Calculated properties

DFT-r2SCAN predicts that an O atom (bonded to 2 Ga and 2 Zn; 2.64 Å from the defect) at an O vacancy (charge 0; the missing O was bonded to 1 In, 1 Ga and 2 Zn; nearest metals In at 1.6 Å, Zn at 1.8 Å, Ga at 2.3 Å, Zn at 2.8 Å and Ga at 3.4 Å) in amorphous InGaZnO4 cooled from the melt at 270 K/ps (remark: such values missed their lab check; a learned potential made the glass) has a ¹⁷O quadrupole coupling constant (C_Q) of 2.28 MHz and an EFG asymmetry parameter η of 0.72.

LAK on r2SCAN geometries predicts that an O atom (bonded to 1 In and 3 Zn at 1.98 to 2.17 Å) in amorphous InGaZnO_x (In/Ga/Zn molar ratio 3/1/1) (quenched, defect-free, sample ID 4) (remark: such values missed their lab check; a learned potential made the glass) has a ¹⁷O quadrupole coupling constant (C_Q) of 2.14 MHz.